DFT results

Compound, Space group, Functional, Voigt–Reuss–Hill shear modulus [GPa], Isotropic Young's modulus in the Voigt–Reuss–Hill (VRH) scheme [GPa], Elastic constant C11 [GPa], Elastic constant C12 [GPa], Elastic constant C44 [GPa], Voigt-Reuss-Hill Poisson ratio ν_VRH
Ta7Nb, Im-3m, PET-MAD-S 1.6 (machine-learned potential), 31.71, 88.04, 157.6, 118.5, 43.81, 0.388